DFT results

Compound  Symmetry  Case  Theory  Remark  Result
Si32P4O74 supercell representing PSG with Si/P = 8  -  reaction P-O + H2S → P-SH + H-O of one molecule with one P-O bond, representative scissile bond of 1.58 Å, attacked P center 4-fold coordinated by O, departing O 2-fold by P with a bond angle of 132°  PBE0-D3(BJ) on r²SCAN+rVV10 geometries  the same calculation in r2SCAN+rVV10 missed its lab check on reaction energies; the glass is a bond-switching model  ΔEr with respect to the isolated gas molecule and the empty glass host (exothermic if < 0) 1.22 eV
titanium adatom on gold (100)  -  -  r²SCAN+rVV10  this method missed its lab check on metal adatoms; the adatom is metastable, as it's lower once it enters or rearranges the surface; functionals disagree on its spin  adatom adsorption energy E_ads (gas-phase atom as zero, negative if bound) -4.454 eV
cluster of 5 molybdenum atoms on the bare La2O3(0001) surface, hexagonal polymorph  -  lowest-energy isomer identified, without surface reaction  r²SCAN+rVV10  this method missed its lab check  cluster binding energy per atom vs. separated adatoms on the surface (positive = bound) 2.54 eV; energy cost of splitting off one atom as an isolated adatom 3.15 eV; energy per atom relative to the bulk metal 2.64 eV; binding energy per atom relative to free atoms (positive = bound) 3.35 eV; E_3 + E_2 − EN (adsorbed clusters, N the total number of atoms) 3.02 eV
a Si vacancy with added 2 H near the interface of SiO2 on the polar faces of 4H-SiC  -  0.7 Å into the 4H-SiC from interface 1, the Si face, (0001), of 4H-SiC against SiO2  HSE06  one site in one model; a broken-symmetry spin state  integrated spin density in charge state 0 0.00 Bohr magnetons; largest local magnetic moment by Hirshfeld analysis, on C, charge state 0 -0.58 Bohr magnetons
amorphous In-Zn-O with In:Zn = 5:1  -  O atom (bonded to 3 In; 3.50 Å from the defect) at an O vacancy holding one H (charge +1; as H on metal; the missing O was bonded to 3 In; nearest metals In at 2.1 Å, In at 2.3 Å, In at 2.4 Å, Zn at 3.1 Å and In at 3.8 Å)  LAK on r²SCAN geometries  such values missed their lab check; a learned potential made the glass  C_Q(¹⁷O) 2.65 MHz
gallium adatom on tungsten (100)  -  -  r²SCAN+rVV10  this method missed its lab check on barriers; the slab's magnetism may be an artefact  minimum activation energy for surface diffusion by hopping 1.302 eV; activation energy for surface diffusion by hopping, second-lowest-barrier direction 1.614 eV; E_exch, barrier for swapping with a top-layer atom 2.067 eV
amorphous InGaZnO4 surface with 6.9 OH groups per nm²  -  band of the Ga-O stretch of O bonded to three Ga and Zn (mixed with the Zn-O stretch of O bonded to three Ga and Zn; one mode per cell) at the reacting site before the step O-GaMe2* + H2O → O-GaMe(OH)* + CH4 (earlier: GaMe3 binds at O-H and loses Me as CH4), A_cell = 1.2 nm²  rev-vdW-DF2  one small patch, and a learned potential made the glass  mean bond distance of the stretching bonds 1.956 Å
(110) surface of α-PdCl2  -  reaction Pd* + Cl* + CF3COOH(g) → Pd(CF3COO)* + HCl(g) at a top Pd atom (originally bonded to 4 Cl), A = 1.55 nm² per surface cell  HSE06-D3(BJ)//r²SCAN+rVV10  not checked against measurements  reaction energy of ligand uptake 0.87 eV
rutile TiO2, clean (110) surface  -  ordered monolayer of the amine C12H27N (R-NH2 → RNH2*, R = dodecyl)  r²SCAN+rVV10 on rev-vdW-DF2 geometries  not checked against measurements; sensitive to the slab's thickness; a small difference, which magnifies errors  ΔE per added molecule (2.61 → 3.49 molecules/nm², ΔE < 0 favorable) -1.8 eV
CaAl2  Fd-3m  interstitial aluminum (Al(i)), Al-Al split interstitial on the Al site, lowest-energy configuration found  r²SCAN + dilute-defect thermodynamics with r²SCAN vibrations  not checked against measurements  log10 of the equilibrium defect concentration per lattice site at 400 °C in the stoichiometric crystal -19.5; log10 of the equilibrium defect site fraction (per lattice site) at 400 °C, 0.2 at.% Al excess -17.2; log10 of the equilibrium defect site fraction (per lattice site) at 400 °C, 0.2 at.% Ca excess -22.7
wurtzite-type GaN with magnesium substituted on 8.33% and silicon on 8.33% of the cation sites  -  biaxially strained (-2%) (0001) film, single Ga40Mg4Si4N48 SQS, coherent polarization reversal through the layered hexagonal phase  LDA  the same calculation in r2SCAN+rVV10 missed its lab check; real films switch at far lower fields  forward intrinsic coercive field (maximum-slope estimate from the switching path) 52.3 MV/cm; backward intrinsic coercive field (maximum-slope estimate from the switching path) 51.7 MV/cm
the reaction Si2H6* → 2 SiH3* on Si-terminated Mo3Si(110) precovered with 3.7 PF3 per nm²  -  1.35 nm² cell  optB88-vdW//rev-vdW-DF2  not checked against measurements; the layer rearranges into a higher form than its reference, and a lower one may exist  reaction energy at infinite separation of the adsorbed species -0.36 eV
ordered Hf0.5Zr0.5O2  Pc  vacancy–yttrium complex (VO–YZr), polar orthorhombic phase, Hf and Zr in alternate (001) planes, charge +2, spin 1/2, on the O site with 1 Hf and 2 Zr at a mean 2.11 Å, about C1 symmetry, nucleus: Zr with 7 O at 2.02 to 2.27 Å, 3.07 Å from the atom with the most spin  PBEsol on HSE06 geometries  the isotropic part lacks core polarization  b(⁹¹Zr) (axial hf coupling, A∥ = a + 2b) -0.47 MHz
P_Al at the RuAl(110)//Ti(0001) CSL interface  -  1.26 nm² of interface per solute atom, supercell with 10:18 surface cells, rotation angle 5.3°, in-plane strains in Ti of -2.2% and -4.2%  PBEsol  the same calculation in r2SCAN missed its lab check; an idealized interface, with no sites tried inside the Ti; the conductor would break within itself first  solute-induced change in the work of separation per solute atom in the Rice-Wang model, solute on the RuAl side after fracture (negative = embrittling) -0.42 eV
monoclinic HfO2  P21/c  Nb on Hf's site next to Sn on Hf's site, charge 0, spin 1/2, about C1 symmetry, nucleus: Sn with 7 O at 2.03 to 2.36 Å, part of the defect, 3.4 Å from the atom with the most spin  PBEsol on HSE06 geometries  -  net spin within the atom's Voronoi cell 0.047 electrons
GeS2 (amorphous)  -  reaction Ge-S + H2S → Ge-SH + H-S of one molecule with one Ge-S bond, representative scissile bond of 2.22 Å, attacked Ge center 4-fold coordinated by S, departing S 2-fold by Ge with a bond angle of 106°  r²SCAN on r²SCAN+rVV10 geometries  not checked against measurements; a learned potential made the glass  pre-reactive complex energy relative to the separated reactants (free molecule and empty glass) -0.10 eV
amorphous 10:1:1 indium-gallium-zinc oxide  -  In atom (neighbours O at 2.09, 2.15, 2.16 and 2.21 Å; H at 1.74 Å; nearest metal Zn at 3.12 Å; 1.74 Å from the defect) at an O vacancy holding one H (charge -1; as H on metal; the missing O was bonded to 4 In; nearest metals In at 2.0 Å, In at 2.0 Å, In at 2.5 Å, In at 2.5 Å and Zn at 3.4 Å)  HSE06 on r²SCAN geometries  such values missed their lab check, which had only other elements; a learned potential made the glass; it may ionize in a larger cell; metals trap two of the electrons, and in HSE06 such forms are almost never as stable as charge +1  QCC C_Q for In-115 -401 MHz; ηQ 0.51
GaN (gallium mononitride)  -  fluorine–oxygen complex (F(i)–O(N)), charge 0, Cs symmetry, local vibrational mode: the 5th highest of 5, shared by the defect's O and F, in a phonon gap  r2SCAN  its lab check passed, but had no case like this  Δω_harm (¹⁶O → ¹⁸O at the defect O) -7.5 cm⁻¹
gaseous Zr(NHMe)(NMe2)3  -  name: tris(dimethylamido)(methylamido)zirconium  ωB97M-V without VV10//ωB97X-D3(BJ)  -  dipole moment μ 0.40 D
amorphous In-Zn-O with In:Zn = 1:3  -  O atom (neighbours Zn at 1.95 Å (which has 4 O), Zn at 2.05 Å (5 O), In at 2.14 Å (4 O), In at 2.27 Å (6 O); 1.93 Å from the defect) at an O vacancy (charge +2; the missing O was bonded to 1 In and 3 Zn; nearest metals Zn at 2.3 Å, In at 2.3 Å, Zn at 2.6 Å, Zn at 2.7 Å and Zn at 2.7 Å)  HSE06 ΔSCF on r²SCAN geometries  not checked against measurements; a learned potential made the glass; without the cell's charged background, about 0.2 eV higher per unit of positive charge  XPS chemical shift ΔEb of the O 1s level relative to its mean in the defect-free film 0.38 eV
initially bare Ge(100), with buckled dimers (p(2×2)), then modified (added HBr: 0.8 per nm²)  -  recoil ejection of Br from the surface, kick along the outward normal to the Br atom, which has 1 Br-Ge bond to the surface and is outermost, 1.28 nm² cell at 0 K, one trajectory after a recoil of 3.839 eV  r²SCAN molecular dynamics  -  atomic-sphere magnetic moment of the Br at t = 18.39 fs 0.00 Bohr magnetons; atomic-sphere magnetic moment of the Br at t = 38.19 fs 0.00 Bohr magnetons; atomic-sphere magnetic moment of the Br at t = 60.19 fs 0.00 Bohr magnetons; atomic-sphere magnetic moment of the Br at t = 90.99 fs 0.00 Bohr magnetons; atomic-sphere magnetic moment of the Br at t = 126.19 fs 0.37 Bohr magnetons
Ru2Si  Pnma  interstitial ruthenium (Ru(i))  r2SCAN  not checked against measurements; its lowest form is Ru on Si's site plus Si interstitial; the path runs obliquely to this direction  ΔVm (c axis) 1.4 Å³; attempt frequency ν* along the c axis (Vineyard) 19 THz; magnitude of the imaginary frequency at the saddle point along c 1.6 THz
the aqueous equilibrium [Co(H2O)6]³⁺ + C3H3N2⁻ ⇌ [Co(C3H4N2)(OH)(H2O)4]²⁺ + H2O  -  ligand, in any protonation state: imidazole  r²SCAN-D4/SMD//B3LYP-D4 with no outer waters  the same calculation in ωB97M-V/SMD missed its lab check; the method's mean absolute error on like measurements is 10.1 log units  log10 of the stability constant at 25 °C 34.1
amorphous 4:1:1 indium-gallium-zinc oxide  -  Ga atom (with a share of the trapped electrons; neighbours O at 1.88, 1.88 and 1.90 Å; nearest metal In at 2.68 Å; 1.61 Å from the defect) at an O vacancy holding one H (charge -1; as H on metal; the missing O was bonded to 1 In and 2 Ga; nearest metals Ga at 1.6 Å, In at 1.7 Å, Ga at 2.1 Å, In at 3.5 Å and In at 3.6 Å)  LAK ΔSCF on r²SCAN geometries  not checked against measurements; a learned potential made the glass; it may ionize in a larger cell; metals trap two of the electrons, and in HSE06 such forms are almost never as stable as charge +1; without the cell's charged background, about 0.2 eV higher per unit of positive charge  XPS chemical shift ΔEb of the Ga 2p level relative to its mean in the defect-free film -0.66 eV